Calculated properties

V_O defect in amorphous In-Zn oxide, In/Zn = 1/1 by HISS (remark: a learned potential made the glass; not checked against measurements; some of its traps are shallow in r2SCAN, and may ionise in a larger cell) → standard deviation over samples of the transition level (+2/0, between each charge's most stable site) 0.10 eV